Calculated properties

With GGA-PBEsol, we obtain for CdMnSe2 (space group C2/m) (+1% (010) biaxial strain) a maximum spin magnetic moment on a single atom of 4.149 Bohr magnetons, a strain-induced change in total energy of 1.339 meV per atom and a mean in-plane stress (negative in compression) of 1.131 GPa.
With PET-OMat-S (machine-learned potential), we obtain for SnZnSe2 (space group R-3m) a cell volume per atom of 23.5 Å^3/atom.
Calculations on WCr2Si6 (space group C222) (+1% (001) biaxial strain) with MACE-MPA-0+D3(BJ) (machine-learned potential) yield a cell volume per atom of 12.4 Å^3/atom.
Calculations on BaAu2PbO4 (space group C2/m) (-1.5% (001) biaxial strain) with MACE-MPA-0 (machine-learned potential) yield a cell volume per atom of 19.8 Å^3/atom.
Calculations on a 2D sheet of MoSe2 (biaxial in-plane strain ε = +1%) with GGA-PBEsol yield an ionization energy of 5.40 eV.
Calculations on W2CoGa (space group Fm-3m) with PET-OMat-S (machine-learned potential) yield a cell volume per atom of 14.3 Å^3/atom.
Calculations on NaAgClBr (space group R3m) with GGA-PBE yield a θD from elastic constants of 117.3 K.
Calculations on ordered In0.5Ga0.5N (space group P3m1) (+1.5% (10-10) biaxial strain) with PET-MAD-S 1.6 (machine-learned potential) yield a cell volume per atom of 13.7 Å^3/atom.
Calculations on Al2Se3 (space group R3) (+0.75% biaxial strain in the (0001) plane) with r²SCAN yield an average electron effective mass of 0.20 m₀.
With MACE-MPA-0 (machine-learned potential), we obtain for CaPbNb2O6 (space group P4/mmm) (remark: without LO-TO splitting) a highest-frequency Γ mode without LO–TO splitting of 604 1/cm.
Calculations on a sheet of GeBiSbTe4 with HSE yield a calculated direct gap Eg,dir of 0.813 eV.
With GGA-PBE, we obtain for ordered Ta1.5Nb0.5O5 (space group Pm) (under biaxial strain of -3.6% in the (001) plane, other dimensions fixed) a calculated VBM–CBM gap of 2.13 eV.